Simulation summary

Formula; Symmetry; Case; Theory; Remark; Result; lab value
Fe2CoMn; P2/m; -; LDA; -; magnetic moment 1.66 μB per atom; -
rhombohedral Al3GaZnMgO8; R3m; -; PBE0@PBE; -; calculated band gap 6.55 eV; -
trigonal ReNbSTe3; P3m1; -; PET-OMat-S (machine-learned potential); doubtful: it includes the strain energy of another functional's geometry; formation energy -0.20 eV per atom; -
SnWO5; Cm; -0.75% biaxial strain in the (001) plane; r2SCAN; doubtful: the cell may not be fully relaxed; volume 12.7 Å³ per atom; -
Al2Ga2SiO8; C2/m; +1.6% uniaxial strain along [100]; LDA; -; electron effective mass 0.38 electron masses; -
rhombohedral AlGaPAs; R3m; biaxially strained by -0.5% in the (11-20) plane; WC+SOC; -; calculated band gap 1.07 eV; -
hexagonal TiZrN2; P-6m2; biaxially strained by -0.75% in the (0001) plane; PET-MAD-S 1.6 (machine-learned potential); -; lowest optical phonon at the zone centre (negative if imaginary) 210.0 cm⁻¹; -
orthorhombic Al4GaAs5; Imm2; -; PBE+D2; -; calculated band gap 1.44 eV; -
Si2N2O; Cmc21; +1% uniaxial strain along [100]; PET-MAD-S 1.6+D3(BJ) (machine-learned potential); -; lowest optical phonon at the zone centre (negative if imaginary) 183.0 cm⁻¹; -
wurtzite AlAs; -; -; PET-MAD-S 1.6+D3(BJ) (machine-learned potential); -; formation energy -0.59 eV per atom; AlAs (cubic, F-43m): formation enthalpy -116.3 kJ/mol (298 K)
orthorhombic Ga2In2P3As; Pmm2; -2% strain applied along the [100] axis; HSE06@PBE; -; calculated smallest direct gap 1.271 eV; -
1T-NbTe2; P-3m1; -; PBE+D3(BJ); -; "elastic constant C13 24.51 GPa; elastic constant C33 60.22 GPa; elastic constant C44 31.90 GPa; Poisson's ratio (Hill average) 0.210"; -
orthorhombic AlYO3; Imma; -1.5% strain applied along the [100] axis; PBEsol; -; "hole mass (harmonic mean over directions) 0.949 m_e; energy relative to the unstrained cell 2.602 meV/atom; uniaxial stress, positive in tension -5.301 GPa"; -
rock-salt YSe; Fm-3m; +2.4% biaxial strain in the (001) plane, other dimensions held; MACE-MPA-0 (machine-learned potential); without LO-TO splitting; highest zone-center phonon 169 cm⁻¹; -
In8Te3Se3S2; P3m1; +1.2% uniaxial strain along [1-100]; optB88-vdW; -; volume 33.1 Å³ per atom; -
B2 RuAl; Pm-3m; +2% biaxial strain in the (001) plane, other dimensions held; PBEsol; without LO-TO splitting; highest zone-center phonon 299 cm⁻¹; -
rhombohedral ZnGdPO; R-3m; -; MACE-MPA-0 (machine-learned potential); -; volume 17.1 Å³ per atom; -
Hg3AsSe4I; P63mc; +3.38% shear strain between [1-100] and [11-20]; HSE06@PBE; -; calculated smallest direct gap 1.931 eV; -
tetragonal Hg2MnLu; P4/mmm; biaxially strained by +1% in the (100) plane; PBEsol; -; volume 20.2 Å³ per atom; -
hexagonal MoZrS4; P-6m2; biaxially strained by +2% in the (0001) plane; rev-vdW-DF2; -; volume 20.5 Å³ per atom; -
tetragonal ScYP2; P4/mmm; -; PW91; -; calculated band gap 0.00 eV; -
GeSb2S2Te2; -; sheet, -1.6% biaxial strain in its plane; LDA; -; electron effective mass 0.30 electron masses; -
cubic InAuK2Cl6; Fm-3m; -; PET-OMat-S (machine-learned potential); -; volume 28.9 Å³ per atom; -
tetragonal CuNaS; P4/nmm; biaxially strained by +1% in the (001) plane; r2SCAN; -; "hole mass (harmonic mean over directions) 0.548 m_e; energy relative to the unstrained cell 0.910 meV/atom; mean in-plane stress, positive in tension 0.940 GPa"; -